formula; space group; system; functional; remark; result
monoclinic Ga1 K1 Se2(001) surface; #15; 21.4-Å-thick slab; HSE06; -; calculated Eg (direct) 3.407 eV
orthorhombic Br1 Cl1 O2 Tl2; #25; -; HSE06+D3; -; calculated Eg (direct) 1.935 eV
orthorhombic Ga2 In3 P1 Sb4(100) surface; #44; 6.6-Å-thick slab; HSE06; -; calculated Eg (direct) 0.777 eV
rhombohedral Au3 Rb1 Si1; #146; As_Si defect, 1 out of 7; PBEsol; -; energy of substitution 0.26 eV
monoclinic Ca2 Cl3 O2; #12; -; TM; doubtful: it includes the strain energy of another functional's geometry; E_f -1.99 eV/atom
trigonal Hf1 Pt2 S3 Se3; #156; Br_S defect (site 1 of 3), 1 out of 12; LDA; doubtful; "total magnetic moment per cell 0.490 μB; maximum site-projected spin moment 0.074 μB"
CaYO2Cl; C2/m; (010) surface, 7.9 Å film; TM; -; valence band maximum below the vacuum level 5.22 eV
alpha-Sn; Fd-3m; Ru substituting for Sn, 1 in 32; OFR2; doubtful: it includes the strain energy of another functional's geometry; energy of substitution 1.97 eV
tetragonal Hf1 Ir3 Sc2(110) surface; #123; 8.8-Å-thick slab; r2SCAN; -; "average nearest-neighbor distance 2.717 angstrom; extent of the slab's atomic coordinates along the surface normal 6.952 angstrom; minimum interatomic distance 2.628 angstrom"
CaLa2CSn; Cmmm; -; r2SCAN; -; DOS near EF (about ±0.4 eV) 0.267 states/eV per atom
tetragonal As4 La5 S1(110) surface; #139; 12.1-Å-thick slab; PBEsol; -; surface energy σ 0.65 J m⁻²
monoclinic As1 Ge3 P2; #12; two-dimensional (2D) nanosheet, 1 monolayer; LDA; -; valence band maximum below the vacuum level 5.54 eV
monoclinic Cu7 Ni1; #10; neutral V_Cu defect (site 3 of 5), Ni-rich case, periodic cell with 32 atoms; HSE06; doubtful: it includes the strain energy of another functional's geometry; formation energy 1.33 eV
tetragonal Mo1 Pt5 V4(110) surface; #123; 7.6-Å-thick slab; PBEsol; -; surface energy σ 2.97 J m⁻²
Li2MnSnSe4; I-4; Ag substituting for Mn, 1 in 4; r2SCAN; -; "unit-cell parameter a 5.893 angstrom; c 11.76 angstrom; average distance from the dopant site to its 4 nearest neighbors 2.623 angstrom; change in average atomic volume -0.027 %"
KCNS; Pbcm; (010) surface, 9.9 Å film; HSE06@PBE; -; calculated Eg (direct) 5.306 eV
orthorhombic Ag2 Ca1 F8 Ge1; #65; -; PET-MAD-S 1.6 (machine-learned potential); -; E_f -2.53 eV/atom
tetragonal Al1 Mn2 Mo1; #123; -; PBEsol; -; E_f -0.15 eV/atom
wurtz-stannite Ag2CdGeS4; -; Re_Ge defect, 1 out of 4; LC-ωPBE; -; "calculated energy gap between occupied and unoccupied states 6.136 eV; total magnetic moment per cell 1 μB; maximum site-projected spin moment 0.612 μB"
Ba1 Pd1 Te1; -; slab cut parallel to the (110) plane, ~11 Å thick, indexed on the ordered crystal's axes, outermost Ba replaced by Ca; r2SCAN; -; EA 3.26 eV
triclinic As3 P1 Sn2 Zn2; #1; -; MN15; -; calculated bandgap energy 2.25 eV
monoclinic C1 N5 Nb2 Ti4; #12; -; PBEsol; -; volume 9.8 Å³ per atom
Pt2Cu; -; (0001) film, about 13 Å thick; HSE06; -; DOS near EF (about ±0.2 eV) 0.594 states/eV per atom
trigonal Au4 Ga3 Sn3; #156; Cd_Ga defect (site 1 of 3), dopant: Cd, 16.7%; r2SCAN; -; "unit-cell parameter a 4.368 angstrom; c 13.17 angstrom; average distance from the dopant site to its 4 nearest neighbors 2.735 angstrom; change in average atomic volume 1.274 %"
orthorhombic Al1 Pd1; #62; -; BEEF-vdW; -; volume 15.8 Å³ per atom
D022 TaAl3; I4/mmm; Nb substituting for Ta, 1 in 9; LDA; -; DOS near EF (about ±0.4 eV) 0.181 states/eV per atom
tetragonal La2 Sb2 Y1; #127; neutral V_Sb defect, 30-atom host supercell; r2SCAN; -; DOS near EF (about ±0.4 eV) 0.952 states/eV per atom
ScMn2Al5; I4/mmm; neutral Sc vacancy, 32-atom cell; HSE06; -; "DOS near EF (about ±0.4 eV) 0.328 states/eV per atom; degree of spin polarisation around EF -19.44 %; total magnetic moment per cell 27.36 μB; maximum site-projected spin moment 3.738 μB"
monoclinic N2 O3 Zr8(110) surface; #12; 5.5-Å-thick slab; HSE06; doubtful: it includes the strain energy of another functional's geometry; surface energy σ 1.99 J m⁻²
trigonal Au2 Bi1 Cu2 Sn3(11-20) surface; #156; 6.4-Å-thick slab; PBEsol; -; surface energy σ 0.81 J m⁻²
Bi3Sb3S2Te7; P1; sheet, 1 layer; rVV10; doubtful; valence band maximum below the vacuum level 5.33 eV
tetragonal Ge1 Hf2(101) surface; #140; 8.2-Å-thick slab; SevenNet-0 (machine-learned potential); -; surface energy σ 1.81 J m⁻²